Computed values

| Crystal | Case | Functional | Remark | Core-level Co 2p3/2 binding-energy shift (relative to the substrate's own line) [eV] |
|---|---|---|---|---|
| bare (0001)-oriented cobalt surface | surface Co atom (bonded to 9 Co, and to 2 C and Ru of the adsorbate; 0.1 Å above the adsorbate-free surface's top heavy atom) beside intact adsorbed (benzene)(1,3-cyclohexadiene)ruthenium, surface coverage 1.19 nm⁻² | PBEsol ΔSCF on r2SCAN+rVV10 geometries | its lab check passed, but had no case like this; partly dissociated, with a bond stretched by over 18%; about the mean of a spin-split line | 0.07 |